Crystal	Symmetry	System	Method	Calculated energy band gap [eV]
Zn₂MgBeS₄	P4̄2m	-1% biaxial strain parallel to (100)	AM05	2.9
Co₄MoTi₅	P4/mmm	+1.5% biaxial strain parallel to (110)	r2SCAN	0.0